Simulation summary

Ag1 Cr1 Pd2 (P4/mmm, #123)
functional: rVV10
bulk modulus K: 132 GPa

SrMgLi2Ga2 (P-3m1)
functional: PET-OMat-S (machine-learned potential)
modulus of rigidity (Hill average): 22.23 GPa
E_VRH: 53.57 GPa
C11: 66.56 GPa
C12: 14.20 GPa
C13: 14.91 GPa
C33: 52.75 GPa

C2 F6 S1 (P21/m, #11)
functional: rev-vdW-DF2
ΔEf: -1.05 eV per atom

Ag1 As2 La2 O1 (C2/m, #12), uniaxial strain ∥ [001]: +1.6%
functional: PBEsol+D3(BJ)
remark: doubtful: the gap is so narrow that the bands may be crossed or inverted
calculated VBM–CBM gap: 0.09 eV